At the r²SCAN+rVV10 level, the reaction Si-N + NH3 → Si-NH2 + H-N of one molecule with one Si-N bond in amorphous SiCN:H with a hydrogen content of 39 at.% (simulation cell Si$_{36}$N$_{22}$C$_{28}$H$_{54}$) (at one 1.72 Å bond picked as typical, with the attacked Si bonded to 2 N and 2 C, and the leaving N to 3 Si at angles of 113° and 121° to the bond, before the molecule comes) (remark: the glass is a bond-switching model) shows a net charge on the attacked Si by Bader partitioning of 2.95 e and a QTAIM charge of the leaving N atom of -2.33 e.
At the ωB97M-V//ωB97X-D3(BJ) level, gaseous SiH3(Me-amd) (name: (N,N'-dimethylacetamidinato)silane) (remark: not checked against measurements) shows a first vertical ionization energy of 8.18 eV and an adiabatic ionization potential with rearrangement of the cation of 7.27 eV.
At the ωB97M-V without VV10//ωB97X-D3(BJ) level, gaseous ReH (name: rhenium monohydride) (remark: not checked against measurements) shows a mean static electronic polarizability ⟨α⟩ of 9.10 Å³.
At the rev-vdW-DF2 level, the surface reaction CH$_{3}$CH$_{2}$CH(ads) → CH$_{3}$CH$_{2}$C(ads) + H(ads) on the Mo/N-terminated (001) plane of β-Mo$_{2}$N (remark: this method missed its lab check) shows a forward barrier E$_{a}$,fwd, referenced to the adsorbed reactant of 0.03 eV.